First-principles data

[r2SCAN shifted to the HSE06 gap] CaLuO(BO3) (Pnma): refractive index at 589 nm for light polarized along a = 1.78, n (E ∥ b, λ = 589 nm) = 1.76, refractive index along the c axis at 589 nm = 1.79
[r2SCAN+U shifted to the HSE06 gap] MgCo2F6 (R3, No. 146): ordinary index no at 589 nm (E ⊥ c) = 1.48, refractive index along the c axis at 589 nm = 1.47
[r2SCAN+rVV10 shifted to the HSE06 gap] Cd2AsCl (Pmma): refractive index at 589 nm for light polarized along a = 2.63, n (E ∥ b, λ = 589 nm) = 2.97, refractive index along the c axis at 589 nm = 2.71
[r2SCAN+rVV10 shifted to the HSE06 gap] Am2AtBr3 (P63mc): ordinary index no at 589 nm (E ⊥ c) = 2.94, refractive index along the c axis at 589 nm = 2.19
[r2SCAN shifted to the HSE06 gap] Li8Nb2O9 (P-1, No. 2): refractive index (589 nm, 7° from c) = 1.95, index of refraction at 589 nm along a principal axis tilted 10° from a = 1.97, principal refractive index at 589 nm approximately along b* = 1.98
[r2SCAN+rVV10 shifted to the HSE06 gap] Rb2Ag2PdCl6 (C2/m, No. 12): index of refraction at 589 nm along a principal axis tilted 38° from a = 1.79, n (E ∥ b, λ = 589 nm) = 1.99, refractive index (589 nm, 46° from c) = 2.02
[r2SCAN shifted to the HSE06 gap] RbTlUO4 (I4mm): ordinary index no at 589 nm (E ⊥ c) = 2.04, refractive index along the c axis at 589 nm = 2.06
[r2SCAN shifted to the HSE06 gap] Zn4MnSe4S (Imm2, No. 44): refractive index at 589 nm for light polarized along a = 2.58, n (E ∥ b, λ = 589 nm) = 2.55, refractive index along the c axis at 589 nm = 2.57
[r2SCAN shifted to the HSE06 gap] LiNb3Cl8 (Cmce, No. 64): refractive index at 589 nm for light polarized along a = 2.03, n (E ∥ b, λ = 589 nm) = 1.97, refractive index along the c axis at 589 nm = 1.98
[r2SCAN shifted to the HSE06 gap] La2IrO6 (P21/c, No. 14): index of refraction at 589 nm along a principal axis tilted 25° from a = 2.72, n (E ∥ b, λ = 589 nm) = 2.88, refractive index (589 nm, 58° from c) = 3.01
[r2SCAN shifted to the HSE06 gap] Sr2Zn2AsP2 (C2/m, No. 12): n (E ∥ b, λ = 589 nm) = 3.43, index of refraction at 589 nm along a principal axis tilted 5° from a = 3.42, index of refraction at 589 nm almost perpendicular to the ab-plane = 3.83
[r2SCAN shifted to the HSE06 gap] Rb2Mg2TeO6 (C2/m, No. 12): index of refraction at 589 nm almost perpendicular to the ab-plane = 1.71, index of refraction at 589 nm along a principal axis tilted 4° from a = 1.73, n (E ∥ b, λ = 589 nm) = 1.73